formula; space group; system; functional; remark; result; expt.
hafnium vanadium carbide HfV3C4; Pm-3m, no. 221; -; DFT (r2SCAN); -; "Hill-averaged Poisson ratio 0.213; longitudinal wave velocity of the polycrystalline aggregate 8.382 km s⁻¹; polycrystalline transverse sound velocity 5.060 km s⁻¹; Debye temperature derived from elastic moduli 776.0 K"; -
Mg4STe3; Pmn21; -; TPSS; -; E_form -1.1 eV atom⁻¹; -
cadmium magnesium selenide Cd2Mg5Se7; R3m, no. 160; -; DFT (r2SCAN); -; Debye temperature derived from elastic moduli 230.5 K; -
CdSc2SeTe3; P1; -; revM06; -; theoretical direct gap Eg,dir 4.099 eV; -
BeTe; P-3m1; -; r2SCAN+D3(BJ); -; lowest optical-branch frequency at the BZ center (negative for an imaginary mode) 44.73 cm⁻¹; -
strontium magnesium arsenide Sr2MgAs2; Cmc21, no. 36; -; DFT (PBEsol); doubtful; total (electronic + ionic) dielectric constant 16; -
calcium lithium arsenide CaLiAs; I4/mmm, no. 139; -; hybrid DFT (HSE06); -; average volume per atom 22 Å³ per atom; -
indium gallium aluminum antimonide InGaAl2Sb4; Amm2, no. 38; -; PET-MAD-S 1.6 (machine-learned potential); -; "VRH shear modulus G 24.10 GPa; isotropic Young's modulus in the Voigt–Reuss–Hill (VRH) scheme 61.78 GPa; Hill-averaged Poisson ratio 0.282; calculated Vickers hardness (empirical relation) 3.638 GPa; longitudinal wave velocity of the polycrystalline aggregate 4.022 km s⁻¹; polycrystalline transverse sound velocity 2.216 km s⁻¹"; -
Mg2Pd2Al intermetallic; Immm, no. 71; -; PET-OMat-S (machine-learned potential); -; bulk modulus 82 GPa; -
Cd3Zn2SeTe4; R3m; -; HISS; -; theoretical direct gap Eg,dir 1.667 eV; -
Ge3TiO8; Pmmm, no. 47; -; PET-OMat-S (machine-learned potential); -; average volume per atom 10 Å³ per atom; -
LiZnAsO4; I-4, no. 82; -; SevenNet-l3i5+D3(BJ) (machine-learned potential); without LO-TO splitting; top zone-centre optical mode 776 cm⁻¹; -
Na2InAlSe4; I-4; -; hybrid DFT (HSE06); -; theoretical energy gap 3.0 eV; -
yttrium hafnium zirconium phosphide Y4Hf3ZrP4; C2/m, no. 12; -; DFT (PBEsol); -; bulk modulus 109 GPa; -
AgGaC4N4; P-43m, no. 215; -; DD-RSH-CAM; -; theoretical direct gap Eg,dir 9.185 eV; -
Au2CuSn intermetallic; R3m, no. 160; -; PET-OMAD-S (machine-learned potential); -; average volume per atom 18 Å³ per atom; -
Zr4PdZn intermetallic; P4/mmm, no. 123; -; hybrid DFT (HSE06); -; average volume per atom 20 Å³ per atom; -
lead telluride PbTe; P63/mmc, no. 194; (11-20) plane strained biaxially by -1.2%; MACE-MPA-0 (machine-learned potential); -; "total energy per atom referenced to zero strain 1.956 meV/atom; average of the two in-plane principal stresses (tension taken as positive) -0.727 GPa"; -
γ'-MoC; P63/mmc; at 8 GPa; DFT-LDA; -; theoretical energy gap 0.0 eV; MoC (NaCl type, Fm-3m) at ambient pressure: band gap 0 eV (a metal, no gap)
Sn2PbSiO8; Imm2, no. 44; -; mBEEF; -; CBM effective mass 0.20 m_e; -
MoIr intermetallic; P4/mmm, no. 123; -; r2SCAN+rVV10; -; "D(E) averaged from about 0.2 eV below to about 0.2 eV above EF 0.469 states/eV per atom; average vF 7.789 10⁵ m/s; directionally averaged bare plasma frequency 7.628 eV; bare in-plane plasma frequency ωp,ab 7.875 eV; c-axis unscreened plasma energy 7.106 eV; orientationally averaged ρλ figure of merit 7.509 10⁻¹⁶ Ω m²"; -
NaCl-type SiTe; -; -; rev-vdW-DF2; -; average volume per atom 25 Å³ per atom; -
CaLaZnTaO6; Cm; -; DFT (r2SCAN); -; average volume per atom 12 Å³ per atom; -
platinum nickel silicide PtNiSi; P3m1, no. 156; -; DFT (r2SCAN); -; average volume per atom 13 Å³ per atom; -